Simulation summary

Task: estimate the r²SCAN result for F_i at the 30° Si-core Shockley partial in the basal plane of carborundum (P63mc) (4H polytype, Burgers vector 1/3⟨1-100⟩, line along ⟨11-20⟩, glide plane (0001), core structure: glide set, with its core atoms paired along the line, one defect per 12.3 Å of line) (remark: this method missed its lab check in Si).
Answer: defect–dislocation interaction energy at EF = Eg/2 above the VBM, attraction counted as positive, charge +1 at the core and -1 in bulk 2.05 eV and defect–dislocation binding energy for q = +1, positive for attraction 3.62 eV

Q: What does HSE06 on r2SCAN geometries give for Fe_Si at the 90° Shockley partial in elemental silicon (Fd-3m) (Burgers vector 1/6⟨112⟩, line along ⟨110⟩, glide plane (111), core structure: glide set, with the single-period reconstruction, one defect per 15.4 Å of line) (remark: the same calculation in r2SCAN missed its lab check)?
A: The defect–dislocation interaction energy at EF = Eg/2 above the VBM, attraction counted as positive, charge 0 at the core and -1 in bulk is 1.30 eV, the defect–dislocation binding energy for q = 0, positive for attraction is 1.47 eV and the defect–dislocation binding energy for q = -1, positive for attraction is 1.20 eV.